Calculated properties

Crystal, System, Theory, Result
Mg-Hf co-doped wurtzite Al0.75Sc0.25N with 2.08% Mg and 2.08% Hf on the cation sites, "0 GPa, Al34Sc12HfMgN48 quasirandom supercell, single configuration", r²SCAN+rVV10, mean Bader charge of Al 2.50 e
polar orthorhombic (Pca21) HfO2 with Al on 12.5% of the cation sites and compensating vacancies on 3.12% of the O sites, "clamped to the polar phase's (001) plane at -2% biaxial strain, in its own lowest orientation, one quasi-random Hf28Al4O62 cell", r²SCAN+rVV10, mean Bader charge of Al 2.59 e; mean Bader charge of Hf 2.72 e; mean Bader charge of O -1.40 e
"sphalerite-structure AlN:(Sr,Hf) with 4.17 at.% Sr and 4.17 at.% Hf relative to all cations", "0 GPa, Al44Sr2Hf2N48 quasirandom supercell, single configuration", r²SCAN+rVV10, mean Bader charge of Al 2.49 e; mean Bader charge of Hf 2.30 e; mean Bader charge of Sr 1.38 e; mean Bader charge of N -2.43 e
layered hexagonal (held flat) AlN with Mg on 16.7% of the cation sites and Ti on 16.7% of the cation sites, "clamped to the wurtzite phase's (0001) plane at +3% biaxial strain, one quasi-random Al32Mg8Ti8N48 cell", r²SCAN+rVV10, mean Bader charge of Al 2.52 e; mean Bader charge of Mg 1.70 e; mean Bader charge of Ti 2.05 e; mean Bader charge of N -2.31 e
"sphalerite-structure Al0.75Sc0.25N:(Ca,Hf) with 4.17 at.% Ca and 4.17 at.% Hf relative to all cations", "0 GPa, Al32Sc12Hf2Ca2N48 quasirandom supercell, single configuration", r²SCAN+rVV10, mean Bader charge of Al 2.48 e; mean Bader charge of Sc 1.86 e; mean Bader charge of Ca 1.41 e; mean Bader charge of Hf 2.31 e; mean Bader charge of N -2.27 e
wurtzite AlN with Ga on 8.33% of the cation sites and Gd on 8.33% of the cation sites, "stress-free, one quasi-random Al40Ga4Gd4N48 cell", r²SCAN+rVV10, mean Bader charge of Al 2.50 e
rs-AlN with 12.5 cation% Zn and 4.17 cation% W, "0 GPa, Al40Zn6W2N48 quasirandom supercell, single configuration", r²SCAN+rVV10, mean Bader charge of Al 2.54 e; mean Bader charge of Zn 1.22 e; mean Bader charge of W 2.66 e; mean Bader charge of N -2.38 e